Computed values

Q: What does DD-r2SCAN give for the Sn_Hf–Li_i pair in monoclinic hafnia (total magnetization (μB): 0 for q = +1, 1 for q = 0) (remark: one charge is never the lowest (negative U); from an extrapolated curve; such values missed their lab check)?
A: The ΔE_rel at q = 0, initial geometry q = +1 is 1.32 eV and the electron–phonon coupling strength (Huang–Rhys factor) in charge state 0, from the geometry of charge state +1 is 30.

Task: estimate the rev-vdW-DF2//r2SCAN+rVV10 result for the ligand transfer F* + SiCl3(CH3) → Cl* + SiFCl2(CH3), which hands Cl to a top Al atom (originally bonded to 5 F) on 5-fold site of α-AlF3(01-12) (periodic surface cell, 1.92 nm² in area) (remark: not checked against measurements).
Answer: adsorption energy of the reactant in the initial state, negative when bound -0.68 eV and reaction energy with products still adsorbed, relative to the separated reactants -0.50 eV

Task: estimate the DFT-r2SCAN result for polar Pca2₁ ZrO2 with cation-site Al and anion-site Cl fractions of 6.25% and 3.12% respectively (no applied stress, one SQS realization with cell contents Zr30Al2O62Cl2) (remark: not checked against measurements).
Answer: a-axis length 5.352 Å, b-axis length 5.076 Å and c-axis lattice constant 5.113 Å

Task: estimate the binary-encounter-Bethe (BEB) theory on G0W0 levels//ωB97X-D3(BJ) result for gaseous AlEt (name: ethylaluminium) (remark: not checked against measurements).
Answer: total cross section for ionization by electron impact at 8 eV 0.0979 Å², total cross section for ionization by electron impact at 10 eV 0.820 Å², total cross section for ionization by electron impact at 12 eV 1.50 Å², total cross section for ionization by electron impact at 15 eV 2.95 Å², total cross section for ionization by electron impact at 20 eV 5.41 Å² and total cross section for ionization by electron impact at 30 eV 8.39 Å²

Task: estimate the r2SCAN+rVV10//rev-vdW-DF2 result for Rh(acac)(CO)2 on Rh(211) pre-covered with 4.5 Si atoms per nm² (1.78 nm² cell, acac: acetylacetonate) (remark: the same calculation in rev-vdW-DF2 missed its lab check on clean surfaces; an adsorbed state may be short-lived; the slab's lower magnetic state isn't used).
Answer: shift in adsorption energy vs. the clean surface (positive if weaker) 0.44 eV

Q: What does HSE06 on r2SCAN geometries give for an O atom (bonded to 3 In and 1 Zn; 3.72 Å from the defect) at an O vacancy holding one H (charge -1; as H on metal; the missing O was bonded to 2 In and 2 Zn; nearest metals In at 2.0 Å, Zn at 2.0 Å, In at 2.1 Å, Zn at 2.3 Å and Ga at 3.4 Å) in a-In–Ga–Zn–O with cation ratio In:Ga:Zn = 2:1:2 (remark: such values missed their lab check; a learned potential made the glass; it may ionize in a larger cell; metals trap two of the electrons, and in HSE06 such forms are almost never as stable as charge +1)?
A: The ¹⁷O quadrupole coupling C_Q (eQV_zz/h) is 2.52 MHz.

Task: estimate the r2SCAN on HSE06 geometries result for Co on Zr's site in monoclinic ZrO2 in P21/c (charge +2, spin 5/2, about C1 symmetry, nucleus: O with 1 Co at 1.99 Å and 3 Zr at 2.22 to 2.67 Å, 1.99 Å from the atom with the most spin) (remark: a lower, rearranged state exists; the ground state is unsure).
Answer: C_Q(¹⁷O) -3.70 MHz and net unpaired spin inside the atomic Voronoi polyhedron 0.126 electrons

Q: What does r2SCAN on HSE06 geometries give for Re_Zn in zinc oxide (ZnO) (q = +2, S = 3/2, approximate Cs symmetry)?
A: The sum of O atomic spin populations is 0.72 electrons, the sum of Re atomic spin populations is 2.14 electrons and the sum of Zn atomic spin populations is 0.15 electrons.

Task: estimate the DFT-r2SCAN result for a Zn atom (bonded to 4 O; 3.47 Å from the defect) at an O vacancy with one H 2.4 Å away (charge -1; as H on metal; the missing O was bonded to 2 In and 2 Zn; the metals nearest to the vacant site are In at 1.8 Å, Zn at 2.2 Å, In at 2.4 Å, Zn at 2.4 Å and Zn at 3.5 Å) in a-InZnO (In:Zn = 1:2) (remark: not checked against measurements; a learned potential made the glass; it may ionize in a larger cell; metals trap two of the electrons, and in HSE06 such forms are almost never as stable as charge +1; without the cell's charged background, about 0.2 eV higher per unit of positive charge; with the core hole its sign may differ).
Answer: Zn 1s BE shift (initial state only) vs. mean Zn BE of the defect-free film 0.18 eV and change in the atom's initial-state Zn 1s binding energy on introducing the defect 0.10 eV

Task: estimate the rev-vdW-DF2//r2SCAN+rVV10 result for the reaction Cl(g) → Cl(surface) on initially bare In0.5Ga0.5As(110), after adsorbing 16.5 Cl per nm² (1.46 nm² cell) (remark: r2SCAN+rVV10 missed its lab check on metals; a rebuilt layer, which a real surface needn't reach; the alloy is an ordered stand-in).
Answer: average ΔE of reaction over the coverage range from zero to the present coverage -2.86 eV

Q: What does DFT-r2SCAN give for Li_i in orthorhombic PZO?
A: The Bader charge on Li for defect charge state q = +1 is 0.88 e.

Task: estimate the DFT-HSE06 result for Hg_Sn in tetragonal rutile tin dioxide (charge -1, spin 1/2, about C2h symmetry, nucleus: O with 2 Sn at 2.03 Å and 1 Hg at 2.14 Å, 2.14 Å from the atom with the most spin, mean of 2 alike).
Answer: p-projected spin magnetization within the atom's PAW sphere 0.136 electrons